First-principles data

1. AuAg₂La₈ (space group C2/m, no. 12): DFT (r2SCAN) Bader volume averaged over La sites 30.4 Å^3, Bader volume averaged over Ag sites 34.7 Å^3, Bader volume averaged over Au sites 37.6 Å^3
2. TlGeBrF2 (space group P21/m): r2SCAN+rVV10 Bader volume averaged over Tl sites 31.1 Å^3, Bader volume averaged over Ge sites 18.8 Å^3, Bader volume averaged over Br sites 34.4 Å^3, Bader volume averaged over F sites 15.9 Å^3
3. Sn₃SbAs₂ (space group Fmm2, no. 42): r2SCAN+rVV10 Bader volume averaged over Sn sites 24.1 Å^3, Bader volume averaged over Sb sites 30.5 Å^3, Bader volume averaged over As sites 27.4 Å^3
4. Rb₅ClF₄ (space group C2/m, no. 12): r2SCAN+rVV10 Bader volume averaged over Rb sites 26.4 Å^3, Bader volume averaged over Cl sites 34.7 Å^3, Bader volume averaged over F sites 18.7 Å^3
5. SnHf₂N MAX phase (space group P6₃/mmc, no. 194): DFT (r2SCAN) Bader volume averaged over Hf sites 14.2 Å^3, Bader volume averaged over Sn sites 25.9 Å^3, Bader volume averaged over N sites 12.1 Å^3
6. SmCe₅N₆ (space group C2/m, no. 12): DFT (r2SCAN) Bader volume averaged over Ce sites 18.0 Å^3, Bader volume averaged over Sm sites 16.8 Å^3, Bader volume averaged over N sites 14.8 Å^3
7. YSc2Cu2 (space group Cmcm): DFT (r2SCAN) Bader volume averaged over Y sites 17.5 Å^3, Bader volume averaged over Sc sites 15.1 Å^3, Bader volume averaged over Cu sites 25.2 Å^3
8. ZnInCl3 (space group P1): r2SCAN+rVV10 Bader volume averaged over Zn sites 12.1 Å^3, Bader volume averaged over In sites 31.8 Å^3, Bader volume averaged over Cl sites 29.3 Å^3
9. Nd2Cu(SO4)2(TeO3)2 (space group P-1): r2SCAN+U Bader volume averaged over Nd sites 16.3 Å^3, Bader volume averaged over Cu sites 9.0 Å^3, Bader volume averaged over Te sites 18.5 Å^3, Bader volume averaged over S sites 3.6 Å^3, Bader volume averaged over O sites 15.1 Å^3
10. LiNaKBr₃ (space group P2₁/m, no. 11): r2SCAN+rVV10 Bader volume averaged over K sites 21.8 Å^3, Bader volume averaged over Na sites 9.6 Å^3, Bader volume averaged over Li sites 3.7 Å^3, Bader volume averaged over Br sites 43.7 Å^3
11. SnKCl₂F (space group P2₁/m, no. 11): r2SCAN+rVV10 Bader volume averaged over K sites 19.8 Å^3, Bader volume averaged over Sn sites 21.5 Å^3, Bader volume averaged over Cl sites 31.8 Å^3, Bader volume averaged over F sites 15.5 Å^3
12. Hf₂MnCaN₄ (space group Cmcm, no. 63): DFT (r2SCAN) Bader volume averaged over Ca sites 12.3 Å^3, Bader volume averaged over Mn sites 9.6 Å^3, Bader volume averaged over Hf sites 10.8 Å^3, Bader volume averaged over N sites 14.3 Å^3
13. GaZnPt₂Ba (space group I4̄m2, no. 119): DFT (r2SCAN) Bader volume averaged over Ba sites 24.2 Å^3, Bader volume averaged over Pt sites 26.1 Å^3, Bader volume averaged over Zn sites 14.0 Å^3, Bader volume averaged over Ga sites 15.1 Å^3
14. CsCePdS3 (space group P21/m): r2SCAN+rVV10 Bader volume averaged over Cs sites 36.8 Å^3, Bader volume averaged over Ce sites 18.6 Å^3, Bader volume averaged over Pd sites 18.5 Å^3, Bader volume averaged over S sites 30.0 Å^3
15. AuMnRbS₂ (space group Cmme, no. 67): r2SCAN+rVV10 Bader volume averaged over Rb sites 27.1 Å^3, Bader volume averaged over Mn sites 12.5 Å^3, Bader volume averaged over Au sites 24.3 Å^3, Bader volume averaged over S sites 27.8 Å^3
16. TcMnBr₆ (space group P3̄1m, no. 162): r2SCAN+U+rVV10 Bader volume averaged over Mn sites 11.8 Å^3, Bader volume averaged over Tc sites 13.7 Å^3, Bader volume averaged over Br sites 34.5 Å^3
17. V₆Fe₄Mn₃O₂₄ (space group P1̄, no. 2): r2SCAN+U Bader volume averaged over Mn sites 11.1 Å^3, Bader volume averaged over Fe sites 7.7 Å^3, Bader volume averaged over V sites 7.4 Å^3, Bader volume averaged over O sites 14.8 Å^3
18. Ca2Pd3Bi4 (space group I4/mmm): r2SCAN+rVV10 Bader volume averaged over Ca sites 15.2 Å^3, Bader volume averaged over Pd sites 23.3 Å^3, Bader volume averaged over Bi sites 31.2 Å^3
19. SrCa2Ag6 (space group P6/mmm): DFT (r2SCAN) Bader volume averaged over Sr sites 19.4 Å^3, Bader volume averaged over Ca sites 15.3 Å^3, Bader volume averaged over Ag sites 28.3 Å^3
20. Fr2LiBiBr6 (space group Fm-3m): r2SCAN+rVV10 Bader volume averaged over Fr sites 43.1 Å^3, Bader volume averaged over Li sites 3.9 Å^3, Bader volume averaged over Bi sites 21.2 Å^3, Bader volume averaged over Br sites 38.8 Å^3
21. V₃TiC₂As₂ (space group P3m1, no. 156): DFT (r2SCAN) Bader volume averaged over Ti sites 8.8 Å^3, Bader volume averaged over V sites 8.7 Å^3, Bader volume averaged over C sites 11.8 Å^3, Bader volume averaged over As sites 19.1 Å^3
22. K₃BF₆ (space group Cmc2₁, no. 36): DFT (r2SCAN) Bader volume averaged over K sites 20.1 Å^3, Bader volume averaged over B sites 1.0 Å^3, Bader volume averaged over F sites 16.7 Å^3
23. ordered W₀.₅Mo₀.₅ (space group P4/nmm, no. 129): DFT (r2SCAN) Bader volume averaged over W sites 16.3 Å^3, Bader volume averaged over Mo sites 15.2 Å^3
24. Ba2CuZrS5 (space group Cmc21): r2SCAN+rVV10 Bader volume averaged over Ba sites 25.1 Å^3, Bader volume averaged over Cu sites 13.3 Å^3, Bader volume averaged over Zr sites 12.8 Å^3, Bader volume averaged over S sites 28.4 Å^3
25. Ba₅As₂OS (space group Cmc2₁, no. 36): r2SCAN+rVV10 Bader volume averaged over Ba sites 29.2 Å^3, Bader volume averaged over As sites 46.1 Å^3, Bader volume averaged over O sites 19.1 Å^3, Bader volume averaged over S sites 34.7 Å^3
26. GaCu₂SrSe₄ (space group I4̄2m, no. 121): DFT (r2SCAN) Bader volume averaged over Sr sites 18.9 Å^3, Bader volume averaged over Cu sites 16.2 Å^3, Bader volume averaged over Ga sites 13.5 Å^3, Bader volume averaged over Se sites 29.4 Å^3
27. Pd₂Ni₂Co₃ (space group C2/m, no. 12): DFT (r2SCAN) Bader volume averaged over Co sites 10.8 Å^3, Bader volume averaged over Ni sites 11.1 Å^3, Bader volume averaged over Pd sites 15.4 Å^3
28. K3Sc3HfSe8 (space group R-3m): r2SCAN+rVV10 Bader volume averaged over K sites 21.3 Å^3, Bader volume averaged over Sc sites 10.7 Å^3, Bader volume averaged over Hf sites 13.3 Å^3, Bader volume averaged over Se sites 36.0 Å^3
29. VAgRbTe₃ (space group P2₁/m, no. 11): r2SCAN+rVV10 Bader volume averaged over Rb sites 28.3 Å^3, Bader volume averaged over Ag sites 20.7 Å^3, Bader volume averaged over V sites 11.9 Å^3, Bader volume averaged over Te sites 38.9 Å^3
30. NbAg₂RbBr₈ (space group P1̄, no. 2): r2SCAN+rVV10 Bader volume averaged over Rb sites 29.7 Å^3, Bader volume averaged over Ag sites 22.2 Å^3, Bader volume averaged over Nb sites 12.3 Å^3, Bader volume averaged over Br sites 36.0 Å^3
31. PtRuZrMg (space group F4̄3m, no. 216): DFT (r2SCAN) Bader volume averaged over Mg sites 5.2 Å^3, Bader volume averaged over Zr sites 12.5 Å^3, Bader volume averaged over Ru sites 22.2 Å^3, Bader volume averaged over Pt sites 25.9 Å^3
32. Ag(O2)F (space group P21): r2SCAN+rVV10 Bader volume averaged over Ag sites 16.2 Å^3, Bader volume averaged over O sites 11.7 Å^3, Bader volume averaged over F sites 14.0 Å^3